First-principles data

At the HSE06 level, Ca4Zr3O10 (space group I4/mmm) (at 4 GPa) shows a calculated bandgap of 4.76 eV.
At the r2SCAN level, Sc3BiO7 (space group Cmcm) shows an electron effective mass m* of 0.75 m₀.
At the HSE06 level, Rh2Ir3Pt3 (space group C222) (remark: doubtful: it includes the strain energy of another functional's geometry) shows a heat of formation of 0.02 eV atom⁻¹.
According to SCAN0, Ga2SiSe (space group I-42d) ([100], [001] shear strain component = +1.5%) has a calculated bandgap of 2.50 eV.
At the HSE06+D3 level, CO (space group Pnma) (at a pressure of 2 GPa) shows a calculated bandgap of 6.71 eV.
According to evGW0@PBEsol, Pb2Al2O5 (space group Immm) has a calculated smallest direct gap of 3.753 eV.
At the r2SCAN level, RbMgAuTe2 (space group Cmme) shows a unit-cell parameter a of 6.821 angstrom, a unit-cell parameter b of 15.28 angstrom, a unit-cell parameter c of 6.639 angstrom, a density of 5.393 g cm⁻³ and a mean distance to the closest neighbouring atom of 2.893 angstrom.
At the PET-OMat-S (machine-learned potential) level, U2Rh2Ga (space group P4/mbm) shows a frequency of the lowest Γ-point optical mode (negative values denote imaginary frequencies) of 59.78 cm-1.
At the MS-B86bl level, Ti2Si (space group I4/mcm) shows a heat of formation of -0.67 eV atom⁻¹.
At the GLLB-SC level, Na2InBiI6 (space group R3) (+0.5% equibiaxial strain in (0001)) shows an electron effective mass m* of 0.92 m₀.
At the optB88-vdW level, Pt2In (space group P6_3/mmc) shows a density of states within about 0.2 eV of the Fermi energy of 0.292 states/eV per atom.
At the MS-PBEl level, MgBe2S3 (space group Cc) shows a median optical excitation energy of 7.772 eV.
At the mBEEF level, Cs2AlH5 (space group P4/mmm) shows an electron effective mass m* of 0.67 m₀.
At the r2SCAN-L level, NbNi (space group P4/mmm) shows a calculated bandgap of 0.00 eV.
At the MACE-MPA-0 (machine-learned potential) level, NbCu7 (space group Fm-3m) shows an isotropic shear modulus μ (Hill approximation) of 43.73 GPa, an aggregate Young's modulus Y (VRH) of 118.5 GPa, a stiffness matrix element C11 of 163.7 GPa, a stiffness matrix element C12 of 122.7 GPa, a stiffness matrix element C44 of 72.18 GPa and a Hill-averaged Poisson ratio of 0.355.
At the rev-vdW-DF2 level, β-O (space group R-3m) shows a V/N of 17.2 Å³ per atom.